{"formula": "RhCo6", "sg": "C2/m, monoclinic", "case": "+0.5% biaxial strain parallel to (001)", "xc": "r2SCAN meta-GGA", "d_max from Co to its first coordination shell [Å]": 2.588, "out-of-plane strain normal to (001) [%]": -0.314}
{"formula": "Fe2CoNi5", "sg": "Pmmm, orthorhombic", "xc": "DFT (PBEsol)", "d_max from Co to its first coordination shell [Å]": 2.473}